1. ZnInF5 [C2/c], neutral In vacancy, 28-atom cell, from the pure elements: r²SCAN+D3(BJ) energy of formation 13.01 eV
2. monoclinic Hg4ZnSe2Te3 [Cm, monoclinic], neutral tellurium vacancy (site 3 of 3), 30-atom simulation cell, with respect to the elemental phases: LDA (remark: doubtful: it includes the strain energy of another functional's geometry) energy of formation 2.02 eV
3. tetragonal YRhAu2 [P4/mmm, tetragonal], neutral argon interstitial, 32-atom simulation cell, with respect to the elemental phases: r2SCAN energy of formation 6.54 eV
4. LaPd6Cu6 [C2/m], neutral Pd vacancy (site 1 of 3), 26-atom cell, from the pure elements: PBEsol energy of formation 1.51 eV
5. rhombohedral SrMgNiGa [R3m, rhombohedral], neutral gallium-on-nickel antisite defect, 32-atom simulation cell, with respect to the elemental phases: r2SCAN energy of formation -0.32 eV
6. TiNb2Ge6 [C222], neutral Ge vacancy (next to 5 Ge, 2 Nb and 3 Ti), 36-atom cell, from the pure elements: LDA (remark: doubtful: it includes the strain energy of another functional's geometry) energy of formation 2.27 eV
7. TiTaCo4Pt2 [Pmm2], neutral Co vacancy (site 4 of 4), 32-atom cell, from the pure elements: r²SCAN+rVV10 (remark: doubtful) energy of formation 1.64 eV
8. triclinic Rh3CoNi3Al7 [P1, triclinic], neutral nickel-on-aluminum antisite defect (site 4 of 7), 28-atom simulation cell, with respect to the elemental phases: PBEsol energy of formation 1.46 eV
9. Ti2MoAl [P4/mmm], neutral Ti vacancy, 32-atom cell, from the pure elements: MS-B86bl (remark: doubtful: it includes the strain energy of another functional's geometry) energy of formation 3.54 eV
10. trigonal Hf2Zr3MoN6 [P31m, trigonal], neutral molybdenum-on-hafnium antisite defect, 36-atom simulation cell, with respect to the elemental phases: r2SCAN energy of formation 3.64 eV
11. hexagonal ScHfN2 [P63/mmc, hexagonal], neutral nitrogen vacancy, 32-atom simulation cell, with respect to the elemental phases: r²SCAN+SOC (remark: doubtful: it includes the strain energy of another functional's geometry) energy of formation 4.11 eV
12. Ag5Al3 [P-4m2], neutral B interstitial, 32-atom cell, Ag-rich: PBEsol energy of formation 2.60 eV
13. hexagonal Sr3Ca2Al5Sn [P-6m2, hexagonal], neutral hydrogen interstitial, 33-atom simulation cell, with respect to the elemental phases: PET-OMAD-S (machine-learned potential) energy of formation -0.43 eV
14. orthorhombic Na3Ca2TaO6 [Fddd, orthorhombic], neutral copper interstitial, 24-atom simulation cell, with respect to the elemental phases: r²SCAN+rVV10 energy of formation 5.24 eV
15. trigonal Ga6N2P3As [P3m1, trigonal], neutral gallium vacancy (next to 3 N and 1 P), 48-atom simulation cell, with respect to the elemental phases: LDA (remark: doubtful: it includes the strain energy of another functional's geometry) energy of formation 4.25 eV
16. Ta2Mo5 [R-3m], neutral Mo vacancy (next to 2 Mo and 6 Ta), 28-atom cell, Ta-rich: LDA (remark: doubtful: it includes the strain energy of another functional's geometry) energy of formation 3.85 eV
17. AuAgF6 [P312], neutral F vacancy, 24-atom cell, from the pure elements: HSE06 (remark: doubtful: it includes the strain energy of another functional's geometry) energy of formation 0.74 eV
18. trigonal Cd4Hg2Se5Te [P3m1, trigonal], neutral mercury vacancy (site 1 of 2), 48-atom simulation cell, with respect to the elemental phases: HSE06 (remark: doubtful: it includes the strain energy of another functional's geometry) energy of formation 3.00 eV
19. monoclinic Ac2ZnMnO6 [C2/m, monoclinic], neutral fluorine interstitial, 30-atom simulation cell, with respect to the elemental phases: HSE06 (remark: doubtful: it includes the strain energy of another functional's geometry) energy of formation 1.31 eV
20. tetragonal Pt9ZnSn2 [P4/mmm, tetragonal], neutral tin-on-platinum antisite defect (site 4 of 4), 24-atom simulation cell, with respect to the elemental phases: r2SCAN energy of formation -0.17 eV
21. monoclinic FrAg2CuSe2 [C2/m, monoclinic], neutral silver vacancy, 24-atom simulation cell, with respect to the elemental phases: PBEsol energy of formation 1.13 eV
22. rhombohedral Ni3CuS8 [R-3, rhombohedral], neutral sulfur vacancy (next to 3 Ni and 1 S), 24-atom simulation cell, with respect to the elemental phases: mBEEF (remark: doubtful: it includes the strain energy of another functional's geometry) energy of formation 0.33 eV
23. tetragonal YRhPtSi2 [I-4m2, tetragonal], neutral silicon-on-rhodium antisite defect, 25-atom simulation cell, with respect to the elemental phases: r2SCAN energy of formation 2.32 eV
24. Hf2Ti2C3N [R-3m], neutral N vacancy, 32-atom cell, from the pure elements: r2SCAN energy of formation 2.89 eV
25. orthorhombic In3GaAs3Sb [Pmm2, orthorhombic], neutral antimony vacancy, 32-atom simulation cell, with respect to the elemental phases: SevenNet-0 (machine-learned potential) energy of formation 1.17 eV
26. tetragonal NaAgF4 [I4/mcm, tetragonal], neutral oxygen interstitial, 24-atom simulation cell, with respect to the elemental phases: LDA (remark: doubtful: it includes the strain energy of another functional's geometry) energy of formation 1.56 eV
27. ZrTa2N4 [Cmcm], neutral N vacancy (next to 2 Ta and 2 Zr), 42-atom cell, from the pure elements: r²SCAN+SOC (remark: doubtful: it includes the strain energy of another functional's geometry) energy of formation 3.11 eV
28. monoclinic Ga2Al4As3Sb3 [Pm, monoclinic], neutral arsenic vacancy (site 2 of 3), 24-atom simulation cell, with respect to the elemental phases: PET-OMat-S (machine-learned potential) energy of formation 3.30 eV
29. TaWIr6 [P-6m2], neutral H interstitial, 24-atom cell, from the pure elements: r²SCAN+SOC (remark: doubtful: it includes the strain energy of another functional's geometry) energy of formation 0.98 eV
30. LaFe3B4O12 [R32], neutral Fe vacancy, 40-atom cell, from the pure elements: HSE06 (remark: not the ground state; doubtful: it includes the strain energy of another functional's geometry) energy of formation 11.00 eV
31. monoclinic TiMo2Al8 [Cm, monoclinic], neutral aluminum vacancy (site 3 of 8), 33-atom simulation cell, with respect to the elemental phases: r2SCAN energy of formation 1.93 eV
32. rhombohedral FeCo2 [R3m, rhombohedral], neutral cobalt-on-iron antisite defect (6-fold site), 24-site supercell, μ_Fe at the Fe-rich limit: PET-OMat-S (machine-learned potential) energy of formation -0.11 eV